Computed values

r2SCAN+U predicts that Mn8Sb16O33 in Pm has a density ρ of 5.25 g cm⁻³ and a signed distance to the hull of all other phases (positive above) of 31 meV per atom.

DFT (r2SCAN) predicts that MnTh2N3 in Immm has a density ρ of 10.76 g cm⁻³, a signed distance to the hull of all other phases (positive above) of -15 meV per atom, a cohesive energy of the solid of 6.48 eV per atom and a density of states at the Fermi level of 0.25 per eV per atom. Experiment gives it a density of 10.796 g/cm³ (U2CrN3 type, X-ray density, X-ray diffraction).

DFT (r2SCAN) predicts that Pd6YCaB in R-3m has a density ρ of 8.99 g cm⁻³, a signed distance to the hull of all other phases (positive above) of -27 meV per atom, a cohesive energy of the solid of 4.91 eV per atom and a density of states at the Fermi level of 0.23 per eV per atom.

DFT (r2SCAN) predicts that CuSrC in P-3m1 has a density ρ of 4.10 g cm⁻³, a signed distance to the hull of all other phases (positive above) of 28 meV per atom, a cohesive energy of the solid of 4.53 eV per atom and a density of states at the Fermi level of 0.42 per eV per atom.

r2SCAN+rVV10 gives BeHgO2 in P1 a density ρ of 8.58 g cm⁻³, a signed distance to the hull of all other phases (positive above) of 80 meV per atom and a cohesive energy of the solid of 4.24 eV per atom.

r2SCAN+rVV10 gives BaCa2Pb4S7 in C2/m a density ρ of 5.71 g cm⁻³, a signed distance to the hull of all other phases (positive above) of 22 meV per atom and a cohesive energy of the solid of 4.31 eV per atom.

r2SCAN+rVV10 gives GeSiS3 in P21/c a density ρ of 2.83 g cm⁻³, a signed distance to the hull of all other phases (positive above) of 26 meV per atom and a cohesive energy of the solid of 4.15 eV per atom.

DFT (PBEsol) predicts that Hf4CuBi2S11Cl in P21/m has a density ρ of 6.08 g cm⁻³ and a signed distance to the hull of all other phases (positive above) of 48 meV per atom.